## reaction Ru(C6H6)(chd)* → Ru(chd)* + C6H6* on Ru(0001) precovered with 7.5 O per nm², 1.59 nm² cell, chd: 1,3-cyclohexadiene
harmonic transition-state theory on optB88-vdW//rev-vdW-DF2 results
remark: the same calculation in rev-vdW-DF2 missed its lab check on clean surfaces' barriers; any barrier to entering the layer is left out; DFT didn't follow the whole path; the saddle is mainly another motion than the bond's breaking; may be too fast, as any rise to the separated fragments isn't counted
decadic logarithm of the reactive sticking coefficient at 300 °C in the absence of blocking by the layer: -2.8

## the reaction Mo(C6H6)2* → Mo(cyclo[CCHCHCHCHCH])(C6H6)* + H* on Mo(110) precovered with 4.6 NH per nm², 1.75 nm² cell
harmonic transition-state theory on r²SCAN+rVV10//rev-vdW-DF2 results
remark: the same calculation in rev-vdW-DF2 missed its lab check on clean surfaces' barriers; any barrier to entering the layer is left out; may be too fast, as any rise to the separated fragments isn't counted
decadic logarithm of the reactive sticking coefficient at 300 °C in the absence of blocking by the layer: 0.0